First-principles data

We ran HSE on CdIn3AsSe4 (space group C2221) and found that its least vertical distance from the electrons' band to the next, near its edge, in HSE06, up to 5 eV is 1.55 eV.
When AgIn5S8 (space group F-43m) is calculated with HSE, the least vertical distance from the electrons' band to the next, near its edge, in HSE06, up to 5 eV is 1.26 eV and the limited density-of-states mass of the electrons in HSE06 is 0.14 mₑ.
We ran HSE on KTaO3 (potassium tantalate) (space group Pm-3m) (carriers: electrons) and found that its least vertical distance from the electrons' band to the next, near its edge, in HSE06, up to 5 eV is 0.00 eV.
When HfSnGeS4 (space group Pnma) (carriers: electrons) is calculated with HSE, the least vertical distance from the electrons' band to the next, near its edge, in HSE06, up to 5 eV is 0.00 eV and the limited density-of-states mass of the electrons in HSE06 is 0.93 mₑ.
We ran HSE on P4S6 (space group F-43m) and found that its least vertical distance from the electrons' band to the next, near its edge, in HSE06, up to 5 eV is 0.08 eV.
We ran HSE on Tl2S3 (thallium(III) sulfide) (space group P63mc) (carriers: both) and found that its least vertical distance from the electrons' band to the next, near its edge, in HSE06, up to 5 eV is 0.00 eV, its hole mass in HSE06, in the lightest direction is 0.43 mₑ, its hole mass in HSE06, in the heaviest direction is 1.87 mₑ, its assured density-of-states mass of the holes in HSE06 is 3.68 mₑ, its complexity factor of the holes in HSE06 is 8.5 and its assured complexity factor of the holes in HSE06 is 8.5.
When ZnInPS (space group R3m) is calculated with HSE, the least vertical distance from the electrons' band to the next, near its edge, in HSE06, up to 5 eV is 1.19 eV.
When Al2Si7C7N2 (space group Cmc21) is calculated with HSE, the least vertical distance from the electrons' band to the next, near its edge, in HSE06, up to 5 eV is 0.28 eV.
When PbLa10S16 (space group P-4) (carriers: electrons) is calculated with HSE, the least vertical distance from the electrons' band to the next, near its edge, in HSE06, up to 5 eV is 0.21 eV.
When ZnGa3ON3 (space group R3m) is calculated with HSE, the least vertical distance from the electrons' band to the next, near its edge, in HSE06, up to 5 eV is 2.28 eV.
When Mg2TiS4 (space group Imma) is calculated with HSE, the least vertical distance from the electrons' band to the next, near its edge, in HSE06, up to 5 eV is 0.47 eV and the limited density-of-states mass of the electrons in HSE06 is 0.74 mₑ.
When GeOsS (space group P212121) (carriers: electrons) is calculated with HSE, the least vertical distance from the electrons' band to the next, near its edge, in HSE06, up to 5 eV is 0.02 eV.
When Bi2TiO5 (space group Cmc21) (carriers: electrons) is calculated with HSE, the least vertical distance from the electrons' band to the next, near its edge, in HSE06, up to 5 eV is 0.63 eV.
When Tl2SrTe2 (space group P-3m1) is calculated with HSE, the least vertical distance from the electrons' band to the next, near its edge, in HSE06, up to 5 eV is 1.19 eV and the mean mass of the heavier carrier in HSE06 is 0.41 mₑ.
When ScAl3C3 (space group P63/mmc) is calculated with HSE, the least vertical distance from the electrons' band to the next, near its edge, in HSE06, up to 5 eV is 0.13 eV and the limited density-of-states mass of the electrons in HSE06 is 1.04 mₑ.
We ran HSE on Mg2ZnAs2 (space group Fdd2) (carriers: both) and found that its least vertical distance from the electrons' band to the next, near its edge, in HSE06, up to 5 eV is 0.90 eV, its hole mass in HSE06, in the lightest direction is 0.35 mₑ, its hole mass in HSE06, in the heaviest direction is 0.65 mₑ, its assured density-of-states mass of the holes in HSE06 is 0.34 mₑ, its complexity factor of the holes in HSE06 is 0.7 and its assured complexity factor of the holes in HSE06 is 0.7.